crystal & system & method & ²⁷Al quadrupolar coupling constant [MHz] & asymmetry parameter η & spin density integrated over the atom's Voronoi cell [electrons] \\
\hline
AlN & Be_Al–C_N center, charge -1, spin 1/2, about C3v symmetry, nucleus: Al with 4 N at 1.88 to 1.90 Å, 4.32 Å from the atom with the most spin, mean of 6 alike & hybrid DFT (HSE06) & 2.18 & 0.57 & 0.002 \\